1. freestanding ZrO$_2$ membrane with (101) faces and 4 cation layers, derived from the tetragonal P42/nmc polymorph, pristine surface, indexed using lattice parameters 3.6, 3.6 and 5.2 Å: LDA on r2SCAN+rVV10 geometries (remark: not checked against measurements) specific surface energy (mean of both faces) 1.41 J/m², relative energy with the bulk monoclinic (P21/c) phase set to zero 554.9 meV per cation, E(parent bulk) − E(monoclinic P21/c bulk) 54.7 meV per cation, absolute difference in E$_{vac}$ between the top and bottom surfaces 0.00 eV
2. freestanding Hf$_{0.5}$Zr$_{0.5}$O$_2$ membrane with (001) faces and 2 cation layers, derived from the tetragonal P42/nmc polymorph, indexed on a 3.6 × 3.6 × 5.2 Å cell, Hf and Zr in alternate planes, in-plane lattice relaxed, with areas as cut, bare, held to its symmetry: HSE06 on r2SCAN+rVV10 geometries (remark: not checked against measurements; keeps its phase only while its symmetry is held) specific surface energy (mean of both faces) 0.59 J/m², relative energy with the bulk monoclinic (P21/c) phase set to zero 595.0 meV per cation, absolute difference in E$_{vac}$ between the top and bottom surfaces 0.00 eV
3. freestanding (101)-oriented HfO$_2$ thin film 8 cation layers thick, cut from the ferroelectric orthorhombic Pca2_1 phase, polar axis along c, 3 H$_2$O adsorbed on each surface and 1 H⁺ transferred from the positive to the negative surface per 36 Å² cell: LDA on r2SCAN+rVV10 geometries (remark: not checked against measurements) specific surface energy (mean of both faces, relative to the crystal and free H2O at 0 K) -0.44 J/m², energy measured from the monoclinic (P21/c) bulk and a reservoir of free H$_2$O at 0 K -76.5 meV per cation, E(parent bulk) − E(monoclinic P21/c bulk) 48.6 meV per cation, total adsorption energy E$_{ads}$ of H$_2$O per cell, referenced to the clean film (negative = exothermic) -12.025 eV
4. free-standing wurtzite (P6_3mc) ZnO(11$\bar{2}$0) slab with 11 cation layers, before adsorption: r2SCAN on r2SCAN+rVV10 geometries (remark: not checked against measurements) specific surface energy (mean of both faces) 1.17 J/m², ΔE vs. bulk WZ (P63mc) 192.4 meV per cation, absolute difference in E$_{vac}$ between the top and bottom surfaces 0.00 eV
5. freestanding anatase-phase (I41/amd) TiO$_2$ nanosheet with (101) faces and 5 cation layers, before adsorption: LDA on r2SCAN+rVV10 geometries (remark: not checked against measurements) specific surface energy (mean of both faces) 0.79 J/m², absolute difference in E$_{vac}$ between the top and bottom surfaces 0.01 eV
6. Ni2Al3 (P-3m1), (11-21) surface, outer planes as cut: Al/Ni/Al/Al at depths of 0.0/0.3/0.7/1.2 Å, axes: 4.0 × 4.0 × 4.9 Å: RPBE//rev-vdW-DF2 (remark: not checked against measurements) specific surface energy (at mid-range chemical potentials) 1.71 J/m²
7. free-standing α-PbO$_2$-type (Pbcn) GeO$_2$(110) slab with 4 cation layers, pristine surface, indexed using lattice parameters 4.3, 5.3 and 4.8 Å: PBEsol on r2SCAN+rVV10 geometries (remark: not checked against measurements) specific surface energy (mean of both faces) 1.29 J/m², ΔE vs. bulk rutile (P42/mnm) 428.3 meV per cation, excess energy of the underlying bulk polymorph over bulk rutile (P42/mnm) 98.0 meV per cation, absolute difference in E$_{vac}$ between the top and bottom surfaces 0.01 eV
8. freestanding Al$_2$O$_3$ thin film with (001) surfaces and 6 cation layers derived from the bulk θ structure (C2/m), +2% biaxially strained bare slab, indexed to a 11.8 × 2.9 × 5.6 Å cell: r2SCAN on r2SCAN+rVV10 geometries (remark: not checked against measurements) specific surface energy (mean of both faces, relative to the equally strained crystal) 1.84 J/m², energy relative to the bulk α (corundum, R-3c) phase without strain 416.0 meV per cation, energy of the equally strained crystal that it was cut from relative to the bulk α (corundum, R-3c) phase without strain 74.9 meV per cation, absolute difference in E$_{vac}$ between the top and bottom surfaces 0.00 eV